Simulation summary

compound & case & functional & remark & formation energy at the electrode's Fermi level (against graphite) [eV] \\
\hline
interstitial C in a stack of monoclinic HfO$_{2}$(010) between TiN(001) electrodes with 3.7 extra O per nm² & 9.4×10¹³ defects/cm² in the electrode's outermost atomic layer at interface 1 & LAK & one site in one model; not checked against measurements & 2.16 \\